Simulation summary

Within PBEsol, the (101) facet of Mn5Ta4V [P4/mmm] (8.8 Å thick film) is found to have a surface energy of 3.72 J/m².

Within HSE06, Ag2S5Sr2Zr [C2/m] is found to have a lattice constant a of 13.11 Å, a lattice constant b of 3.891 Å, a lattice constant c of 10.28 Å, a density of 4.728 g/cm³, a mean distance to the nearest neighbour of 2.634 Å and a β of the conventional cell of 120.6 °.